r2SCAN+rVV10 predicts that ordered HgSe0.8S0.2 [R3m, rhombohedral] (remark: may be too low, without LO-TO splitting) has a highest phonon frequency of 257 cm-1.

DFT-r2SCAN gives F7InSr2 [P21/c, monoclinic] a highest phonon frequency of 481 cm-1, a highest longitudinal phonon frequency at gamma of 481 cm-1, a mean phonon frequency of 240 cm-1, a Debye temperature of the mean phonon frequency of 460 K, a widest phonon gap of 0 cm-1 and a zero point energy of 44.6 meV/atom.

DFT-r2SCAN gives Li6WN4 (lithium nitridotungstate) [P42/nmc, tetragonal] a highest phonon frequency of 920 cm-1, a mean phonon frequency of 440 cm-1, a Debye temperature of the mean phonon frequency of 845 K, a widest phonon gap of 105 cm-1, a zero point energy of 81.9 meV/atom and an isochoric specific heat at 298 K of 0.672 J/(g K).

r2SCAN+rVV10 gives Bi2CaTe4 [R-3m, rhombohedral] a highest phonon frequency of 221 cm-1, a highest longitudinal phonon frequency at gamma of 221 cm-1, a mean phonon frequency of 95 cm-1, a Debye temperature of the mean phonon frequency of 183 K, a widest phonon gap of 11 cm-1 and a zero point energy of 17.7 meV/atom.

DFT-r2SCAN gives Ca3MoO6 [R-3, rhombohedral] a highest phonon frequency of 783 cm-1, a mean phonon frequency of 345 cm-1, a Debye temperature of the mean phonon frequency of 662 K, a widest phonon gap of 32 cm-1, a zero point energy of 64.2 meV/atom and an isochoric specific heat at 298 K of 0.625 J/(g K).

r2SCAN+rVV10 gives GeO4Pt [C2/m, monoclinic] a highest phonon frequency of 688 cm-1, a highest longitudinal phonon frequency at gamma of 688 cm-1, a mean phonon frequency of 432 cm-1, a Debye temperature of the mean phonon frequency of 828 K, a widest phonon gap of 9 cm-1 and a zero point energy of 80.3 meV/atom.

DFT-r2SCAN gives F5GaSr [C2/c, monoclinic] a highest phonon frequency of 663 cm-1, a highest longitudinal phonon frequency at gamma of 663 cm-1, a mean phonon frequency of 261 cm-1, a Debye temperature of the mean phonon frequency of 502 K, a widest phonon gap of 14 cm-1 and a zero point energy of 48.6 meV/atom.

r2SCAN+rVV10 predicts that S4SiSn2 [P21/c, monoclinic] has a highest phonon frequency of 561 cm-1, a highest longitudinal phonon frequency at gamma of 561 cm-1, a mean phonon frequency of 213 cm-1, a Debye temperature of the mean phonon frequency of 408 K, a widest phonon gap of 95 cm-1 and a zero point energy of 39.6 meV/atom.

DFT-r2SCAN predicts that SnTe3O8 [Ia-3] has a highest phonon frequency of 847 cm-1.

r2SCAN+rVV10 predicts that K4PtAs2 [R-3m] (remark: may be too low, without LO-TO splitting) has a highest phonon frequency of 277 cm-1.

r2SCAN+U predicts that CoO6Sr2Te [P21/c, monoclinic] has a highest phonon frequency of 745 cm-1, a mean phonon frequency of 319 cm-1, a Debye temperature of the mean phonon frequency of 612 K, a widest phonon gap of 81 cm-1, a zero point energy of 59.3 meV/atom and an isochoric specific heat at 298 K of 0.435 J/(g K).

DFT-r2SCAN predicts that Pb(OH)Br [Pnma] has a highest phonon frequency of 3739 cm-1, a highest longitudinal phonon frequency at gamma of 3739 cm-1, a mean phonon frequency of 522 cm-1, a Debye temperature of the mean phonon frequency of 1001 K, a widest phonon gap of 3041 cm-1 and a zero point energy of 97.1 meV/atom.

DFT-r2SCAN gives Al2La4O9 [P21/c, monoclinic] a highest phonon frequency of 888 cm-1, a highest longitudinal phonon frequency at gamma of 888 cm-1, a mean phonon frequency of 339 cm-1, a Debye temperature of the mean phonon frequency of 650 K, a widest phonon gap of 111 cm-1 and a zero point energy of 63.0 meV/atom.

DFT-r2SCAN gives half-Heusler GdNiSb (remark: may be too low, without LO-TO splitting) a highest phonon frequency of 178 cm-1.

DFT-r2SCAN predicts that NaBS2 [R-3c] has a highest phonon frequency of 968 cm-1, a mean phonon frequency of 315 cm-1, a Debye temperature of the mean phonon frequency of 604 K, a widest phonon gap of 320 cm-1, a zero point energy of 58.5 meV/atom and an isochoric specific heat at 298 K of 0.811 J/(g K).

r2SCAN+U predicts that AgF3Ni [Pnma, orthorhombic] has a highest phonon frequency of 514 cm-1, a mean phonon frequency of 225 cm-1, a Debye temperature of the mean phonon frequency of 431 K, a widest phonon gap of 11 cm-1, a zero point energy of 41.8 meV/atom and an isochoric specific heat at 298 K of 0.495 J/(g K).

r2SCAN+U gives B2FeGeO6 [P-1, triclinic] a highest phonon frequency of 1404 cm-1, a highest longitudinal phonon frequency at gamma of 1404 cm-1, a mean phonon frequency of 559 cm-1, a Debye temperature of the mean phonon frequency of 1072 K, a widest phonon gap of 260 cm-1 and a zero point energy of 103.9 meV/atom.

r2SCAN+rVV10 predicts that Ba2Cs3Se6U [C2/m, monoclinic] has a highest phonon frequency of 192 cm-1, a highest longitudinal phonon frequency at gamma of 190 cm-1, a mean phonon frequency of 96 cm-1, a Debye temperature of the mean phonon frequency of 185 K, a widest phonon gap of 12 cm-1 and a zero point energy of 17.9 meV/atom.

r2SCAN+rVV10 gives SbSc2Te [P63/mmc, hexagonal] a highest phonon frequency of 234 cm-1, a mean phonon frequency of 151 cm-1, a Debye temperature of the mean phonon frequency of 290 K, a widest phonon gap of 29 cm-1, a zero point energy of 28.1 meV/atom and an isochoric specific heat at 298 K of 0.280 J/(g K).

r2SCAN+U gives MnUO4 (manganese uranate) [Imma, orthorhombic] a highest phonon frequency of 754 cm-1, a highest longitudinal phonon frequency at gamma of 754 cm-1, a mean phonon frequency of 307 cm-1, a Debye temperature of the mean phonon frequency of 590 K, a widest phonon gap of 0 cm-1 and a zero point energy of 57.2 meV/atom.

DFT-r2SCAN gives CuInO(PO4) [Pnma] a highest phonon frequency of 1174 cm-1, a highest longitudinal phonon frequency at gamma of 1174 cm-1, a mean phonon frequency of 438 cm-1, a Debye temperature of the mean phonon frequency of 841 K, a widest phonon gap of 325 cm-1 and a zero point energy of 81.5 meV/atom.

r2SCAN+U gives AlMoO6V [P42nm, tetragonal] a highest phonon frequency of 839 cm-1, a mean phonon frequency of 415 cm-1, a Debye temperature of the mean phonon frequency of 796 K, a widest phonon gap of 17 cm-1, a zero point energy of 77.1 meV/atom and an isochoric specific heat at 298 K of 0.593 J/(g K).

r2SCAN+U+rVV10 predicts that Fr2VCl6 [I4/mmm] has a highest phonon frequency of 366 cm-1, a highest longitudinal phonon frequency at gamma of 366 cm-1, a mean phonon frequency of 149 cm-1, a Debye temperature of the mean phonon frequency of 285 K, a widest phonon gap of 63 cm-1 and a zero point energy of 27.6 meV/atom.

r2SCAN+U predicts that Mg3NiO4 [Pm-3m, cubic] has a highest phonon frequency of 660 cm-1, a highest longitudinal phonon frequency at gamma of 659 cm-1, a mean phonon frequency of 381 cm-1, a Debye temperature of the mean phonon frequency of 731 K, a widest phonon gap of 0 cm-1 and a zero point energy of 70.9 meV/atom.